Simulation summary

We ran PET-OMat-S (machine-learned potential) on ordered SrNi2Mg1.5Zn1.5 (Cmmm, no. 65) (remark: doubtful: the cell and its end members may not have kept one structure) and found that its alloy formation enthalpy from the P6/mmm parent compounds SrNi2Zn3 and SrNi2Mg3 is 10.29 meV per atom.